First-principles data

CuGe2Zn3O6 (space group P4mm), under 6 GPa by rev-vdW-DF2 => ΔV/V -7.857 %
AlYLa2O6 (space group P4/mmm) by BLYP => me* 0.96 mₑ
VWO5 (space group Pmm2) by r²SCAN => magnetization M 0.10 μ_B/atom
MoTiN2 (space group P63/mmc) by DFT-LDA => volume per atom 9.4 Å3/atom
YbNaSe2 (space group R-3m) by GGA-PBE => lowest zone-center optical phonon frequency (negative if imaginary) 102.6 cm⁻¹, average high-frequency dielectric constant 5.925, mean long-wavelength refractive index 2.434, Δn (ne − no) -0.343
TlCsCl3 (space group Fm-3m), +1% uniaxial deformation along [110] by GGA-PBEsol => volume per atom 33.6 Å3/atom
Co2Si (space group P63/mmc), under 16 GPa by LAK => average DOS within approximately ±0.2 eV of the Fermi level 0.624 states/eV per atom
ordered Ta0.5Nb0.5P (space group P-6m2) by GGA-PBE => calculated density 8.729 g/cm^3, mean NN distance 2.543 angstrom, a 3.324 angstrom, cell parameter along the c axis 13.35 angstrom, ⟨dNN⟩ (P site, 6-fold coordination) 2.543 angstrom